DFT-r2SCAN gives Pd₄Ca₂As₃(107) (I-4m2, No. 119) a surface energy per unit area of 0.90 J/m^2.
DFT-r2SCAN predicts that YAP (AlYO₃) has a highest directional κ_L at 300 K (r2SCAN) of 12.25 W/(m·K).
Boltzmann equation in r2SCAN+U predicts that CrMgF₆ (R-3, No. 148) (remark: without scattering by spins) has a ratio of maximum to minimum directional lattice thermal conductivity at 300 K from the Boltzmann transport equation with r2SCAN+U of 1.36, a smallest principal value of the lattice thermal conductivity tensor at 300 K from the Boltzmann transport equation with r²SCAN+U of 5.84 W/(m·K) and an average κ_lat (r2SCAN+U, 300 K) of 6.53 W/(m·K).
phonons alone in r2SCAN, at 300 K predicts that Pr2Ni (C2/m) (spin-orbit: if heavy) has a phonon-limited electrical resistivity at 300 K of 153.99 μΩ·cm and an electronic mean free path ℓ at T = 300 K from r²SCAN, with any spin–orbit coupling correction included of 1.6 nm.